Crystal & Symmetry & System & Functional & Remark & Result \\
\hline
diamond cubic Si & - & Ir$_{Si}$, charge +1 & DFT (PBEsol) & from a small supercell, whose images affect the defect strongly & isotropic on-site force constant of Ir 18.1 eV/Å² \\
α-Al$_{2}$O$_{3}$ & R-3c & Ir$_{Al}$, neutral & HSE06 hybrid DFT & - & on-site force constant of Ir along the softest direction 45.7 eV/Å²; intermediate principal value of the onsite force-constant tensor Φ$_{ii}$ of the iridium atom 48.9 eV/Å²; on-site force constant of Ir along the stiffest direction 48.9 eV/Å² \\